Computed values

Compound & System & Functional & Remark & Result \\
\hline
amorphous HfO2 with 6.7 OH per nm² & reaction O-[C4H12NSi]* + HfCp(OMe)3 → O-Hf(C5H5)(OMe)2* + [C4H12NSi]OMe (HfCp(OMe)3 = (cyclopentadienyl)trimethoxohafnium) at a full inhibitor layer of bis(dimethylamino)dimethylsilane (bound by SiMe2(NMe2)2 + H* → SiC4H12N* + C2H7N; 1.7 per nm²), 1.19 nm² cell, gas at 10 Pa & transition-state theory on rev-vdW-DF2//r2SCAN+rVV10 & not checked against measurements; a higher saddle may lie on the way; no saddle was found; one patch of a glass that a learned potential made; the products lie above the transition state; with estimated vibrations & log10 of the reactive sticking probability at 250 °C -12.6 \\
bare tungsten(110) & reaction [C4H9S]* + MoF6 → F* + [C4H9S]MoF5* at a full inhibitor layer of butanethiol (bound by BuSH → C4H9S* + ½ H2; 6.1 per nm²), 1.48 nm² cell, gas at 10 Pa & transition-state theory on optB88-vdW//r2SCAN+rVV10 & not checked against measurements; each molecule is taken to wait as the bound ion; from a constrained structure, not a true saddle; the adsorbed precursor is ionized, so this holds only at about one per cell; the product can fall back, so it assumes a further step that takes 1 s; the top may be a constrained point on the way into the layer; with estimated vibrations & common logarithm of the net per-site reaction rate in s⁻¹ at 250 °C, competition from other reactions ignored -14.5; common logarithm of the net per-site reaction rate in s⁻¹ at 400 °C, competition from other reactions ignored -12.2; common logarithm of the net per-site reaction rate in s⁻¹ at 550 °C, competition from other reactions ignored -12.2 \\
bare TiN(100) & reaction [C2H2N3]* + Mo(CO)6 → [C2H2N3]Mo(CO)5* + CO at a full inhibitor layer of 1,2,4-triazole (bound by triazole → C2H2N3* + ½ H2; 5.6 per nm²), 1.78 nm² cell, gas at 10 Pa & transition-state theory on r2SCAN+rVV10 & not checked against measurements; from a constrained structure, not a true saddle; with estimated vibrations & common logarithm of the net per-site reaction rate in s⁻¹ at 150 °C, competition from other reactions ignored -8.9; common logarithm of the net per-site reaction rate in s⁻¹ at 250 °C, competition from other reactions ignored -7.6; common logarithm of the net per-site reaction rate in s⁻¹ at 350 °C, competition from other reactions ignored -6.6 \\
SiO$_2$(101) (α-cristobalite, 4.9 single SiOH/nm²) & reaction O-H* + HfCp(NMe2)3 → O-Hf(C5H5)(NMe2)2* + HNMe2 (HfCp(NMe2)3 = (cyclopentadienyl)tris(dimethylamido)hafnium), 1.63 nm² cell & HSE06-D3(BJ)//r2SCAN+rVV10 & not checked against measurements & ΔE$_{rxn}$ (separated reactants → adsorbed products) -2.25 eV; E(separated products) − E(separated reactants) -1.67 eV; desorption energy of the gaseous by-product 0.58 eV \\